Q: What does HSE give for HoPSe4 [P-1] (remark: 4f levels left out)?
A: The calculated band gap is 2.0 eV.

Q: What does r²SCAN give for Ba2Mg2Zn3 intermetallic [C2/m, monoclinic]?
A: The calculated band gap is 0.0 eV.

Q: What does HSE give for Pt2VSe3 (platinum vanadium selenide) [P21/m, monoclinic]?
A: The calculated band gap is 0.0 eV.

Task: estimate the HSE result for CaGa2Ge2 [P-3m1].
Answer: calculated band gap 0.0 eV

Task: estimate the HSE result for Au5GaSn intermetallic [P4/mmm, tetragonal].
Answer: calculated band gap 0.0 eV

Task: estimate the HSE result for Ba7PdBi2O2 (barium palladium bismuth oxide) [I4/mmm, tetragonal].
Answer: calculated band gap 0.0 eV

Task: estimate the r2SCAN+U+rVV10 result for RbMgNiCl6 [C2].
Answer: calculated band gap 0.5 eV

Q: What does HSE give for EuIr2Ge2 (europium iridium germanide) [I4/mmm, tetragonal]?
A: The calculated band gap is 0.0 eV.

Task: estimate the HSE result for CdFePa2O8 [I-4].
Answer: calculated band gap 1.8 eV

Task: estimate the HSE result for LaFe2Co2B (lanthanum iron cobalt boride) [Cmm2, orthorhombic].
Answer: calculated band gap 0.0 eV

Q: What does HSE give for Ba2AlMoO6 [C2/m]?
A: The calculated band gap is 1.6 eV.

Q: What does r²SCAN give for Ca5Pd4Zn intermetallic [P4/mmm, tetragonal]?
A: The calculated band gap is 0.0 eV.

Task: estimate the HSE result for K2Cu3RhF12 (potassium copper rhodium fluoride) [C2, monoclinic].
Answer: calculated band gap 1.6 eV

Task: estimate the HSE result for KTaS4 (potassium tantalum sulfide) [C2/c, monoclinic].
Answer: calculated band gap 1.7 eV

Q: What does r2SCAN+rVV10 give for CsCd2Zn2As3 (cesium cadmium zinc arsenide) [P4mm, tetragonal]?
A: The calculated band gap is 0.2 eV.

Q: What does HSE give for MgScGaO4 [Imma]?
A: The calculated band gap is 4.8 eV.

Task: estimate the HSE result for K14Ba2O9 (potassium barium oxide) [P-3, trigonal].
Answer: calculated band gap 2.9 eV

Q: What does r2SCAN+rVV10 give for Rb2NiSb2 (rubidium nickel antimonide) [Cmcm, orthorhombic]?
A: The calculated band gap is 0.4 eV.

Task: estimate the r²SCAN result for Sc2TiAl3 intermetallic [P63/mmc, hexagonal].
Answer: calculated band gap 0.0 eV

Q: What does r2SCAN+rVV10 give for LiPtI4 (lithium platinum iodide) [P21/c, monoclinic]?
A: The calculated band gap is 0.5 eV.

Q: What does HSE give for MnPaSeS2 [P21/m, monoclinic]?
A: The calculated band gap is 1.0 eV.

Task: estimate the HSE result for FeCo6Ge (iron cobalt germanide) [P-6m2, hexagonal].
Answer: calculated band gap 0.0 eV

Q: What does r2SCAN+rVV10 give for TlPdNpTe3 [P21/m]?
A: The calculated band gap is 0.0 eV.

Task: estimate the HSE result for CuScGeSe3 [Cmcm, orthorhombic].
Answer: calculated band gap 0.6 eV